DFT results

With r2SCAN+rVV10, we obtain for the reaction Mo(cht)(CO)2* + H2 → Mo(cht)(CO)2(H2) (which leaves the surface) on amorphous Si₃N₄ (4.3 NH₂/nm², 4.3 NH/nm²) after the reaction Mo(cht)(CO)₃ → Mo(cht)(CO)₂* + CO (surface cell area 1.16 nm²) (remark: one patch of a glass that a learned potential made; the slab has a lower form) a Bader charge of the reacting N atom at the transition state of -1.95 e and a Bader charge of the reacting Mo atom at the transition state of 1.34 e. Calculations on the reaction In(CH3)3(g) + NH2* → NH(In(CH3)2)* + CH4(g) (exchange with a surface group; the two bonds swap partners) at a surface Al atom on otherwise adsorbate-free AlN(101̄0) surface (H adsorbed on a neighbouring N atom, 1.23 nm² slab cell) with r2SCAN+rVV10 (remark: the reference surface relaxed to a lower form; the surface rearranged as it relaxed) yield a Bader charge of the reacting N atom at the transition state of -1.82 e, a Bader charge of the reacting H atom at the transition state of 0.32 e, a Bader charge of the reacting In atom at the transition state of 1.43 e and a Bader charge of the reacting C atom at the transition state of -0.38 e.